bare Si(111), with adatoms and rest atoms (2×2), surface Si atom (bonded to 4 Si; 1.9 Å below the adsorbate-free surface's top heavy atom; one of 2 alike) beside reacted AlMe3 (split into C2H6Al (on Si) and CH3 (on Si)), coverage 0.65 per nm²
functional: HSE06 ΔSCF on r2SCAN+rVV10 geometries
remark: its lab check passed, but had no case like this; the real surface's full reconstruction is left out; other products may be lower
Si 2p3/2 core ionization energy (relative to the vacuum level of the surface with no adsorbate, calibrated using one experimental peak): 104.09 eV
binding energy offset of the silicon 2p3/2 photoemission peak from the substrate's own peak: -0.02 eV

amorphous HfO2 with a surface OH density of 6.7 nm⁻², Si atom (bonded to F and 3 C) of intact adsorbed SiMe3F, coverage 0.84 per nm²
functional: PBEsol ΔSCF on r2SCAN+rVV10 geometries
remark: its lab check passed, but had no case like this; one small patch, and a learned potential made the glass
Si 2p3/2 core ionization energy (relative to the vacuum level of the surface with no adsorbate, calibrated using one experimental peak): 106.48 eV

hydroxylated α-Al2O3(0001) surface with 5.1 terminal and 5.1 bridging OH groups per nm², Si atom (in SiH3; bonded to 3 H, and to O of the surface) of the adsorbed product of the step O-H* + SiH3(NiPr2) → O-SiH3* + HNiPr2, coverage 0.73 per nm²
functional: HSE06 ΔSCF on r2SCAN+rVV10 geometries
remark: its lab check passed, but had no case like this; the product may have lower forms
Si 2p3/2 core ionization energy (relative to the vacuum level of the surface with no adsorbate, calibrated using one experimental peak): 106.59 eV

dried amorphous SiO2 substrate with exposed, strained silicon sites and 1.4 × 10¹⁴ free OH groups per cm², surface Si atom (bonded to 4 O, and to Cl of the adsorbate; 1.1 Å below the adsorbate-free surface's top heavy atom) beside intact adsorbed HfCp2Cl2, coverage 0.69 per nm²
functional: PBEsol ΔSCF on r2SCAN+rVV10 geometries
remark: its lab check passed, but had no case like this; one small patch, and a learned potential made the glass; the surface is metastable, as it has a lower form
Si 2p3/2 core ionization energy (relative to the vacuum level of the surface with no adsorbate, calibrated using one experimental peak): 108.84 eV
binding energy offset of the silicon 2p3/2 photoemission peak from the substrate's own peak: 0.27 eV